DFT results

Q: What does r²SCAN shifted to the HSE06 gap give for CuO5RhSr2 (Cmc21, orthorhombic)?
A: The RI at 589 nm (along a) is 2.01, the RI at 589 nm (along b) is 2.41 and the refractive index at 589 nm for light polarized along c is 2.56.

Task: estimate the DFT-r2SCAN result for Cu2TiSn (Pmmn).
Answer: reflectivity at 450 nm 40 %, reflectivity at 550 nm 43 %, reflectivity at 633 nm 49 % and reflectivity at 650 nm 50 %

Task: estimate the DFT-r2SCAN result for Ra2Mg(BO3)2 (R-3m).
Answer: B–O nearest-neighbor distance 1.39 Å, Mg–O nearest-neighbor distance 2.15 Å and Ra–O nearest-neighbor distance 2.79 Å

Task: estimate the DFT-r2SCAN result for KNp2RhS4 (Cmcm, orthorhombic).
Answer: K 3p orbital occupancy per atom 6.0, mean energy of the filled potassium 3p states measured from the Fermi level -14.41 eV, Rh 4d orbital occupancy per atom 8.1, mean energy of the filled rhodium 4d states measured from the Fermi level -2.40 eV, Np 6d orbital occupancy per atom 2.2 and Np 5f orbital occupancy per atom 4.1

Q: What does DFT-r2SCAN give for Sc3As2Te (P63/mmc)?
A: The λ at the reflectance dip is 610 nm and the R_min at the reflectivity dip is 32 %.

Task: estimate the DFT-r2SCAN result for Ni2In-type strontium fluoride (P63/mmc, hexagonal).
Answer: V_zz(Sr) 12.0 ×10²¹ V/m², quadrupole asymmetry parameter for strontium 0.00, size of the Sr NMR quadrupolar coupling C_Q 88.3 MHz and highest ν_NQR(Sr) 14.7 MHz

Q: What does DFT-r2SCAN give for HfTiFe4 (P-3m1)?
A: The Hf 5d orbital occupancy per atom is 3.2, the mean energy of the filled hafnium 5d states measured from the Fermi level is -2.51 eV, the Ti 3d orbital occupancy per atom is 2.9, the mean energy of the filled titanium 3d states measured from the Fermi level is -1.98 eV, the Fe 3d orbital occupancy per atom is 6.8 and the mean energy of the filled iron 3d states measured from the Fermi level is -2.62 eV.

Q: What does DFT-r2SCAN give for LaMoN3 (R3c)?
A: The compression modulus is 151 GPa.

Q: What does DFT-r2SCAN give for P6Si4Sr3 (P21/m, monoclinic)?
A: The hole effective mass along the b axis is 0.47 mₑ, the hole effective mass along a direction 6° from [10−1] is 0.93 mₑ and the hole effective mass along a direction 17° from [101] is 1.8 mₑ.

Task: estimate the r²SCAN+rVV10 result for La4SnBi2Te (I-4m2).
Answer: V_zz(Sn) -3.55 ×10²¹ V/m², quadrupole asymmetry parameter for tin 0.00, V_zz(Te) -1.28 ×10²¹ V/m² and quadrupole asymmetry parameter for tellurium 0.00

Q: What does DFT-r2SCAN give for V4Mo3Ru (Pmmm)?
A: The interband ε_2 at 3 eV is 26 and the interband ε_2 at 5 eV is 14.

Task: estimate the r²SCAN+rVV10 result for C7H14BrNO (P-1).
Answer: C 2p orbital occupancy per atom 2.9, barycentre of the filled part of the C 2p band referenced to the valence band edge E_v -5.17 eV, H 1s orbital occupancy per atom 0.7, barycentre of the filled part of the H 1s band referenced to the valence band edge E_v -5.61 eV, O 2p orbital occupancy per atom 4.5 and barycentre of the filled part of the O 2p band referenced to the valence band edge E_v -3.67 eV

Task: estimate the DFT-r2SCAN result for Ni6Si6Y (P-4b2, tetragonal).
Answer: shear modulus 87.8 GPa, elastic modulus 227 GPa, Poisson's ratio σ 0.29, calculated density 6.20 g/cm3, bulk modulus B 183 GPa and elastic anisotropy (universal index) 0.01

Q: What does r²SCAN+U give for AgAs3Cu4O12 (C2/c, monoclinic)?
A: The net magnetization is 0.0 μB/atom.

Task: estimate the r²SCAN+rVV10 result for PtS4Sb (C2/m, monoclinic).
Answer: unscreened intraband plasma energy 2.02 eV, unscreened plasma energy (minimum over polarisation directions) 1.37 eV, position of the lowest plasmon resonance 20.44 eV, solar absorptance α_s (opaque) 66 %, visible light transmittance of a 10 nm film 44 % and bandwidth of hyperbolic dispersion 0.00 eV

Task: estimate the DFT-r2SCAN result for Ag5Al2 (C2/m, monoclinic).
Answer: Ag–Al nearest-neighbor distance 2.75 Å

Task: estimate the DFT-HSE06 result for InLaMnTe3 (Pnma, orthorhombic).
Answer: calculated energy gap 1.7 eV

Q: What does r²SCAN+U give for Co3O8Te (P63mc, hexagonal)?
A: The electron effective mass m_n* (density of states) is 5.3 mₑ, the CB effective density of states at 300 K is 3e+20 cm^-3, the separation between the lowest conduction band and the next one of the same spin is 0.00 eV, the E_CBM(opposite spin) − E_CBM is 1.56 eV, the hole effective mass is 3.0 mₑ and the hole density-of-states effective mass is 7.5 mₑ.

Q: What does r²SCAN shifted to the HSE06 gap give for AgCuIn10S16 (P-4m2, tetragonal)?
A: The calculated energy difference ΔE (absorption onset minus band gap) is 1.25 eV, the direct-transition absorption onset at α = 10 × 10⁴ cm⁻¹ is 3.01 eV, the direct contribution to the absorption coefficient at 589 nm is 0.86 per μm and the η_max of an ideal 0.5 μm thick solar cell (direct transitions only) is 16.4 %.

Task: estimate the DFT-r2SCAN result for Al2MgRh4Zn (P4/mmm, tetragonal).
Answer: Rh 4d orbital occupancy per atom 8.6, mean energy of the filled rhodium 4d states measured from the Fermi level -2.39 eV, Zn 3d orbital occupancy per atom 9.9, mean energy of the filled zinc 3d states measured from the Fermi level -6.96 eV, Al 3p orbital occupancy per atom 2.3 and mean energy of the filled aluminum 3p states measured from the Fermi level -3.58 eV

Q: What does DFT-r2SCAN give for CrFe8Nb3 (R3m, rhombohedral)?
A: The Fermi-level DOS projected onto Nb 4d orbitals (per eV per Nb atom) is 0.89, the Fermi-level DOS projected onto Cr 3d orbitals (per eV per Cr atom) is 0.47 and the Fermi-level DOS projected onto Fe 3d orbitals (per eV per Fe atom) is 0.46.

Task: estimate the DFT-r2SCAN result for GaNSc2Zr (P4/mmm, tetragonal).
Answer: V_zz(Sc) -8.24 ×10²¹ V/m², quadrupole asymmetry parameter for scandium 0.32, size of the Sc NMR quadrupolar coupling C_Q 43.8 MHz, highest ν_NQR(Sc) 9.29 MHz, V_zz(Zr) -19.1 ×10²¹ V/m² and quadrupole asymmetry parameter for zirconium 0.00

Task: estimate the DFT-r2SCAN result for BaGaMgSn2 (I-4m2, tetragonal).
Answer: ρ × λ (worst axis) 29.3 ×10⁻¹⁶ Ω m²

Q: What does DFT-r2SCAN give for FeNiPt3 (C2/c, monoclinic)?
A: The density of states at the Fermi level is 0.80 per eV per atom.

Task: estimate the DFT-r2SCAN result for VRhGe (Pnma).
Answer: volume scaling exponent of the magnetic moment 1.26 and bulk modulus B 163 GPa

Q: What does r²SCAN+U give for FMn6O11 (Cm, monoclinic)?
A: The V_zz(F) is -10.8 ×10²¹ V/m² and the quadrupole asymmetry parameter for fluorine is 0.30.

Task: estimate the r²SCAN+rVV10 result for KSbZn (P63/mmc, hexagonal).
Answer: electron effective mass in the ab plane 0.069 mₑ and electron effective mass along [001] 1.2 mₑ

Q: What does DFT-r2SCAN give for BiO4Sc (Cmmm, orthorhombic)?
A: The second-order elastic constant C44 is 71.0 GPa, the second-order elastic constant C55 is 94.6 GPa and the second-order elastic constant C66 is 30.1 GPa.

Q: What does DFT-r2SCAN give for CuIrZn2 (P4/mmm, tetragonal) (remark: metallic, and in good metals electrons carry most of the heat)?
A: The ratio of bulk to shear moduli (K/G) is 2.47, the speed of longitudinal sound waves is 4.79 km s⁻¹, the sound velocity v_T (shear mode) is 2.46 km s⁻¹, the average acoustic velocity is 2.75 km s⁻¹, the Debye temperature is 348 K and the κ_min is 0.98 W/(m K).

As measured, CrF3 (R-3c) has a refractive index of 1.568 (at 589 nm, in the basal plane) and a refractive index of 1.582 (at 589 nm, along c).
Q: What does r²SCAN+U shifted to the HSE06 gap give for chromium(III) fluoride (Pnma, orthorhombic)?
A: The RI at 589 nm (along a) is 1.60, the RI at 589 nm (along b) is 1.60 and the refractive index at 589 nm for light polarized along c is 1.59.

Q: What does DFT-r2SCAN give for CCrGaNb (P-3m1, trigonal)?
A: The Cr–C nearest-neighbor distance is 2.03 Å, the Nb–C nearest-neighbor distance is 2.17 Å and the Cr–Ga nearest-neighbor distance is 2.74 Å.

Task: estimate the r²SCAN+U+rVV10 result for Br6Ra2V (P21/c, monoclinic).
Answer: spacing between the uppermost valence band and the next one of like spin 0.00 eV